| compound | system | theory | remark | result |
|---|---|---|---|---|
| reaction of [Ni(H2O)6]²⁺ with C4H5NO4²⁻ in water to give [Ni(C4H5NO4)(H2O)3] and 3 H2O | ligand, in any protonation state: iminodiacetate | r2SCAN-D4/SMD//B3LYP-D4 with 12 explicit outer waters | the same calculation in ωB97M-V/SMD missed its lab check; the method's mean absolute error on like measurements is 1.9 log units; a structure keeps a stray imaginary mode | decadic logarithm of the complexation constant at 25 °C 14.0 |
| aqueous equilibrium [Fe(CN)5(H2O)]³⁻ + CN⁻ ⇌ [Fe(CN)6]⁴⁻ + H2O | ligand, in any protonation state: cyanide | PBE0-D3(BJ)/SMD//B3LYP-D4 with no outer waters | the same calculation in ωB97M-V/SMD missed its lab check; the method's mean absolute error on like measurements is 8.8 log units; a species may have a lower form | decadic logarithm of the complexation constant at 25 °C 12.4 |
| the aqueous equilibrium [Bi(H2O)8]³⁺ + C2H3N3 ⇌ [Bi(C2H3N3)(H2O)7]³⁺ + H2O | ligand, in any protonation state: 1,2,4-triazole | PBE0-D3(BJ)/SMD//B3LYP-D4 with no outer waters | the same calculation in ωB97M-V/SMD missed its lab check; the method's mean absolute error on like measurements is 8.8 log units | decadic logarithm of the complexation constant at 25 °C 0.4 |
| the aqueous equilibrium [GaF3(H2O)3] + F⁻ ⇌ [GaF4(H2O)2]⁻ + H2O | - | ωB97M-V/SMD//B3LYP-D4 with 12 explicit outer waters plus a DLPNO-CCSD(T) correction found without them | the same calculation in ωB97M-V/SMD missed its lab check; the method's mean absolute error on like measurements is 2.3 log units | decadic logarithm of the complexation constant at 25 °C 3.1 |
| the aqueous equilibrium [Ni(C2H3O2)(H2O)5]⁺ + C2H3O2⁻ ⇌ [Ni(C2H3O2)2(H2O)3] + 2 H2O | ligand, in any protonation state: acetate | ωB97M-V/C-PCM//B3LYP-D4 with no outer waters | the same calculation in ωB97M-V/SMD missed its lab check | decadic logarithm of the complexation constant at 25 °C 8.9 |
| stepwise complex formation reaction [Mg(H2O)6]²⁺ + Cl⁻ ⇌ [MgCl(H2O)5]⁺ + H2O in aqueous medium | - | r2SCAN-D4/SMD//B3LYP-D4 with no outer waters | the same calculation in ωB97M-V/SMD missed its lab check; the method's mean absolute error on like measurements is 8.8 log units | decadic logarithm of the complexation constant at 25 °C 4.9 |
| formation of [Co(C2O4)(H2O)4]⁺ from [Co(H2O)6]³⁺ and C2O4²⁻ in aqueous solution with release of 2 H2O | ligand, in any protonation state: oxalate | ωB97M-V/C-PCM//B3LYP-D4 with no outer waters | the same calculation in ωB97M-V/SMD missed its lab check | decadic logarithm of the complexation constant at 25 °C 45.6 |
| the aqueous equilibrium [Fe(H2O)6]³⁺ + CH4N2O ⇌ [Fe(CH4N2O)(H2O)5]³⁺ + H2O | ligand, in any protonation state: urea | PBE0-D3(BJ)/SMD//B3LYP-D4 with no outer waters | the same calculation in ωB97M-V/SMD missed its lab check; the method's mean absolute error on like measurements is 8.8 log units | decadic logarithm of the complexation constant at 25 °C 4.9 |
| reaction of [Zn(H2O)6]²⁺ with C3H5NO2S²⁻ in water to give [Zn(C3H5NO2S)(H2O)2] and 4 H2O | ligand, in any protonation state: L-cysteinate | LC-ωPBE-D3(BJ)/SMD//B3LYP-D4 with no outer waters | the same calculation in ωB97M-V/SMD missed its lab check; the method's mean absolute error on like measurements is 8.8 log units | decadic logarithm of the complexation constant at 25 °C 31.0 |
| reaction [Zn(H2O)6]²⁺ + C3H3N2⁻ ⇌ [Zn(C3H4N2)(OH)(H2O)3]⁺ + 2 H2O in aqueous solution | ligand, in any protonation state: pyrazole | ωB97M-V/C-PCM//B3LYP-D4 with no outer waters | the same calculation in ωB97M-V/SMD missed its lab check | decadic logarithm of the complexation constant at 25 °C 14.6 |
| the aqueous equilibrium [In(H2O)6]³⁺ + P2O7⁴⁻ ⇌ [In(HP2O7)(OH)(H2O)3]⁻ + 2 H2O | ligand, in any protonation state: pyrophosphate | ωB97M-V/SMD//B3LYP-D4 with 12 explicit outer waters | this method missed its lab check; the method's mean absolute error on like measurements is 1.8 log units | decadic logarithm of the complexation constant at 25 °C 13.3; standard reaction Gibbs energy at 25 °C -76.1 kJ mol⁻¹ |
| the aqueous equilibrium [Cd(NO3)(H2O)5]⁺ + NO3⁻ ⇌ [Cd(NO3)2(H2O)4] + H2O | ligand, in any protonation state: nitrate | PBE0-D3(BJ)/SMD//B3LYP-D4 with no outer waters | the same calculation in ωB97M-V/SMD missed its lab check; the method's mean absolute error on like measurements is 8.8 log units | decadic logarithm of the complexation constant at 25 °C 0.9 |